Computed values

When Zr3Fe4In (space group C2/m, #12) is calculated with DFT (PBEsol), the electronic DOS in a window of about ±0.4 eV centered on the Fermi energy is 1.025 states/eV per atom.
When Be substituting for Mg in MgGeP2 (space group I-42d) (1 in 10) is calculated with AM05 (remark: doubtful: it includes the strain energy of another functional's geometry), the substitutional energy is 0.68 eV.
When Sn3GeC4 (space group P-43m, #215) is calculated with r2SCAN meta-GGA, the V/N is 15.0 Å3/atom.
We ran DFT (PBEsol) on Rh substituting for Ru in RuCuAl (space group F-43m) (1 in 8) (remark: doubtful: the moment doesn't fit the electron count, so bands are partly filled on this k-mesh) and found that its calculated E_LUMO − E_HOMO is 0.000 eV.
We ran r2SCAN meta-GGA on the SrPtAl2Si (100) surface (space group I4mm, #107) (d_slab = 12.6 Å) and found that its electronic DOS in a window of about ±0.2 eV centered on the Fermi energy is 0.350 states/eV per atom.
We ran DFT (PBEsol) on the CsHSe (11-20) surface (space group R3m, #160) (d_slab = 16.8 Å) and found that its E_vac − E_VBM is 4.41 eV.
We ran HSE12s+SOC on alpha-rubidium telluride and found that its calculated minimum vertical band gap is 2.331 eV.
We ran r2SCAN+D3(BJ) on Ba2Ga3Ge (space group P6/mmm, #191) (remark: doubtful: it includes the strain energy of another functional's geometry) and found that its mixing energy relative to BaGa2 and BaGe2 in the P6/mmm structure is -67.11 meV atom⁻¹.
When the Au6Ag2In (010) surface (space group C2/m, #12) (d_slab = 6.3 Å) is calculated with PET-OMAD-S (machine-learned potential), the surface energy σ is 1.09 J m⁻².
When a neutral Ge vacancy in Y3PtAl3Ge2 (space group P-62m) (27-atom cell, from the pure elements) is calculated with r2SCAN+SOC (remark: doubtful: it includes the strain energy of another functional's geometry), the formation energy is 2.27 eV.
We ran TASK on a substitutional Na impurity at the Sn site (Na(Sn)) in rutile stannic oxide (space group P42/mnm, #136) (x_Na = 12.5%) and found that its net spin magnetic moment per cell is 3 μ_B and its largest single-site spin moment (m_max) is 0.515 μ_B.
We ran DFT (PBEsol) on a neutral Fe-on-Ti antisite (site 1 of 2) in Ti2Fe2Rh2GaAl (space group P-4m2) (32-atom cell) (remark: doubtful: the moment doesn't fit the electron count, so bands are partly filled on this k-mesh) and found that its net spin magnetic moment per cell is 4.222 μ_B and its largest single-site spin moment (m_max) is 2.924 μ_B.
When the CsBiSTe (11-20) surface (space group R3m, #160) (d_slab = 13.0 Å) is calculated with r2SCAN meta-GGA, the E_vac − E_CBM is 2.26 eV.
When the PdAu (100) surface (space group Pmma, #51) (d_slab = 9.3 Å) is calculated with r2SCAN meta-GGA, the electronic DOS in a window of about ±0.2 eV centered on the Fermi energy is 0.735 states/eV per atom.
We ran r2SCAN meta-GGA on Ga5SnP2As2Sb2 (space group Cm, #8) (middle dopant–dopant configuration) (remark: doubtful) and found that its E_int of the pair (< 0 for attraction) is -0.004 eV.
When the LuMn2Ge2 (100) surface (space group I4/mmm, #139) (d_slab = 3.8 Å) is calculated with PBEsol+DMFT, the largest screened d-shell local moment in the paramagnetic phase is 3.031 μ_B and the max. d-shell μ_inst is 3.297 μ_B.
When the La5Sn2Ge (010) surface (space group Pbam, #55) (d_slab = 19.0 Å) is calculated with vdW-DF2, the electron work function is 2.32 eV.
We ran r2SCAN meta-GGA on a substitutional Nb impurity at the W site (Nb(W)) in WVO4 (space group P-421m, #113) (x_Nb = 12.5%) and found that its unit-cell parameter a is 4.673 Å, its c-axis lattice parameter is 5.976 Å, its average nearest-neighbor distance at the 6-coordinate dopant site is 2.003 Å and its relative variation of the volume per atom is 5.129 %.
When the IrNi (10-10) surface (space group R-3m, #166) (d_slab = 6.1 Å) is calculated with SCAN+rVV10 (remark: doubtful: it includes the strain energy of another functional's geometry), the surface energy σ is 3.13 J m⁻².
We ran DFT (PBEsol) on a substitutional Ga impurity at the Zn site (Ga(Zn)) in Nb6WZn (space group I4/mmm, #139) (1/4 substitution) and found that its electronic DOS in a window of about ±0.4 eV centered on the Fermi energy is 0.970 states/eV per atom.
When a neutral vacant Se site (Va(Se)) (site 3 of 8) in Ta2Sn3S2Se8 (space group P3m1, #156) (vs. pure elements, 45 atoms/cell) is calculated with rVV10 (remark: doubtful: a reported test of magnetic order or of stability may not show what is said of it), the formation energy is 2.23 eV.
When a substitutional Br impurity at the Te site (Br(Te)) (site 2 of 2) in WMoSe2Te2 (space group P-3m1, #164) (1/16 substitution) is calculated with MACE-MPA-0+D3(BJ) (machine-learned potential), the substitutional energy is -0.46 eV.
When the (100) surface of Ba2Mg6In (space group C2/m) (5.3 Å film) is calculated with HSE06 hybrid DFT (remark: doubtful: it includes the strain energy of another functional's geometry), the surface energy σ is 0.50 J m⁻².
We ran MEAM (force field) on the CoNi4 (110) surface (space group I4/m, #87) (d_slab = 11.6 Å) and found that its surface energy σ is 2.13 J m⁻².